- NiAs-type MgTe in P63/mmc, no. 194, (0001) biaxial strain, ε = +0.5%: r2SCAN+D3(BJ)-ATM static dielectric constant 18 [measured: unstrained MgTe (β, wurtzite, P63mc): static permittivity = 6.1]
- RaTiO3 in Pm-3m, on the lattice of RaHfO3: r2SCAN (remark: without LO-TO splitting) highest zone-center phonon 412 cm-1
- SnCu2BeSe2S2 in C2, no. 5: r2SCAN-L electron effective mass 0.13 m_e
- VMo2TiSi4 in Pmm2, no. 25: PET-MAD-S 1.6 (machine-learned potential) (remark: without LO-TO splitting) highest zone-center phonon 426 cm-1
- Ag3WNbTa in Pm, no. 6: BLYP (remark: doubtful: it includes the strain energy of another functional's geometry) formation energy 0.5 eV/atom
- rhombohedral double perovskite TaBiBa2O6: MACE-MPA-0 (machine-learned potential) volume 16 Å³/atom
- ThCr2Si2-type Co2LaSi2: r2SCAN resistivity from phonons at 300 K (in the basal plane) 27.59 μΩ cm, resistivity from phonons at 300 K (along c) 11.62 μΩ cm, electron-phonon coupling constant λ 0.252, electrons' mean free path at 300 K 8.342 nm
- GaAlIn4P2As4 in Cm, no. 8, under biaxial strain of +1.5% in the (001) plane, other dimensions fixed: r2SCAN energy relative to the unstrained cell 5.655 meV/atom, mean in-plane stress, positive in tension 2.274 GPa
- AgY2Ga in Fm-3m, no. 225: PBEsol elastic constant C44 41.77 GPa, Poisson's ratio (Hill average) 0.305, longitudinal speed of sound in a polycrystal 4.273 km/s, transverse speed of sound in a polycrystal 2.263 km/s, elastic Debye temperature 266.1 K
- MoV3 in P4/mmm, no. 123: HISS+SOC volume 14 Å³/atom
- Al4InAs4Sb in Imm2, no. 44: optB88-vdW (remark: doubtful: it includes the strain energy of another functional's geometry) formation energy -0.4 eV/atom
- CuRhTi in C2/c, no. 15, (010) biaxial strain, ε = +1.5%: PBEsol lowest optical phonon at the zone centre (negative if imaginary) 57.75 cm⁻¹
- ZnCsSb in R3m, no. 160: PBEsol (remark: without LO-TO splitting) highest zone-center phonon 199 cm-1
- OsRbF6 in R-3m, no. 166: r2SCAN+D3(BJ) (remark: doubtful) hole mass (harmonic mean over directions) 6.508 m_e
- GaIn2P3 in I-4m2, no. 119, under biaxial strain of -2.25% in the (001) plane, other dimensions fixed: mBEEF calculated band gap 1.5 eV
- Ga5N2PAs2 in R3m, no. 160, lattice parameters set to Al5N2PAs2 values: HSEsol density of states within about 0.2 eV of the Fermi level 0.054 states/eV per atom